DFT results

r2SCAN gives a neutral vacant Si site in Hf5Si4 (P41212) (8b position, fractional coordinates (0.15, 0.8, 0.93), silicon-rich conditions) an E_form of 3.27 eV.

r2SCAN predicts that a neutral vacant Zn site in CdO4Zn3 (P3m1) (1b site (1/3, 2/3, 0.26), Zn-rich conditions) has an E_form of 5.54 eV.

r2SCAN predicts that a neutral vacant O site in B4Ba2O11Sc2 (C2/c) (4e (0, 0.58, 0.25), O-rich environment) has an E_form of 5.86 eV.

r2SCAN predicts that a neutral vacant O site in O6RuSr4 (R-3c) (under oxygen-rich conditions) has an E_form of 4.92 eV.

r2SCAN+rVV10 predicts that a neutral vacant Rb site in RbSbYb (P4/nmm) (under rubidium-rich conditions) has an E_form of 0.91 eV.

r2SCAN predicts that a neutral vacant Cu site in CuSiTi (Pnma) (under copper-rich conditions) has an E_form of 1.36 eV.

r2SCAN predicts that a neutral Si vacancy in Cu4SiP8 (I41/a) (Si-rich) (remark: ends as P on Si's site beside a vacancy of P) has an E_form of 2.44 eV.

r2SCAN+rVV10 predicts that a neutral vacant Se site in 1T-HfSe2 (under selenium-rich conditions) has an E_form of 3.69 eV.

r2SCAN predicts that a neutral vacant Ni site in NiS6Ti3 (R-3) (under nickel-rich conditions) has an E_form of 0.47 eV.

r2SCAN gives a neutral S vacancy in BaYCuS3 (Cmcm) (site 4c at 0 0.93 0.25, S-rich) an E_form of 4.20 eV.

r2SCAN gives a neutral vacant Cu site in Cu4NiS7Si2 (P1) (1a site (0.42, 0.85, 0.3), Cu-rich conditions) an E_form of 0.52 eV.

r2SCAN gives a neutral vacant Te site in BaGeO6Te (P-6c2) (under tellurium-rich conditions) an E_form of 10.24 eV.

r2SCAN gives a neutral Y vacancy in Y3Au7Ga4 (C2/m) (site 2a at 0 0 0, Y-rich) an E_form of 2.88 eV.

r2SCAN predicts that a neutral Si vacancy in Ge11Si18As3 (P1) (site 1a at 0.39 0.45 0.18, Si-rich) (remark: ends as As on Si's site beside a vacancy of As) has an E_form of -0.87 eV.

r2SCAN predicts that a neutral vacant O site in Ge3O12Sb4 (I-43d) (under oxygen-rich conditions) has an E_form of 3.54 eV.

r2SCAN predicts that a neutral vacant Ta site in GeNaO5Ta (C2/c) (under tantalum-rich conditions) has an E_form of 17.14 eV.

r2SCAN+rVV10 predicts that a neutral Ag vacancy in AgGaTe2 (I-42d) (Ag-rich) has an E_form of 0.35 eV.

r2SCAN predicts that a neutral vacant Mg site in AgInMg2S4 (I-42m) (under magnesium-rich conditions) has an E_form of 5.94 eV.

r2SCAN predicts that a neutral Na vacancy in Na4B2O5 (C2/c) (site 8f at 0.13 0.04 0.42, Na-rich) has an E_form of 4.05 eV.

r2SCAN predicts that a neutral vacant Nb site in Ba2Nb5O9 (P4/mmm) (2h position, fractional coordinates 0.5, 0.5, 0.34, under niobium-rich conditions) has an E_form of 2.26 eV.

r2SCAN gives a neutral vacant O site in BFH4NO4P (P213) (12b position, fractional coordinates (0.05, 0.79, 0.86), oxygen-rich conditions) an E_form of 4.23 eV.

r2SCAN gives a neutral vacant Fe site in Al6Fe5 (Immm) (4i site at (0, 0, 0.31), Fe-rich conditions) an E_form of 0.35 eV.

r2SCAN+U gives a neutral vacant O site in MoO6Sn2 (P42/mnm) (under O-rich conditions, 8j site with fractional coordinates 0.31, 0.31, 0.33) an E_form of 4.76 eV.

r2SCAN gives a neutral vacant Ga site in gadolinium gallium garnet (Ga5Gd3O12) (24d site (0.38, 0, 0.25), Ga-rich conditions) an E_form of 8.82 eV.

r2SCAN+U predicts that a neutral vacant Ni site in Ni2O4Si (Pnma) (4a site (0, 0, 0), Ni-rich conditions) has an E_form of 4.69 eV.

r2SCAN gives a neutral vacant Se site in B2BaSe6Si (P1) (1a site (0.13, 0.32, 0.55), Se-rich conditions) an E_form of 2.19 eV.

r2SCAN gives a neutral vacant S site in N2S3Sm4 (C2/m) (4i site at (0.17, 0, 0.78), S-rich conditions) an E_form of 4.88 eV.

r2SCAN predicts that a neutral vacant Zr site in Cu4Ge2Zr3 (P-62m) (under zirconium-rich conditions) has an E_form of 3.09 eV.

r2SCAN gives a neutral Dy vacancy in Dy3InN (Pm-3m) (Dy-rich) an E_form of 1.90 eV.

r2SCAN gives a neutral O vacancy in Gd2ZnO4 (C2/m) (site 4i at 0.3 0 0.93, O-rich) an E_form of 4.57 eV.

r2SCAN predicts that a neutral vacant Ti site in PdSiTi (Pnma) (under titanium-rich conditions) has an E_form of 3.46 eV.

r2SCAN+U predicts that a neutral Co vacancy in Co2V2O7 (P21/c) (site 4e at 0.31 0.11 0.18, Co-rich) has an E_form of 4.34 eV.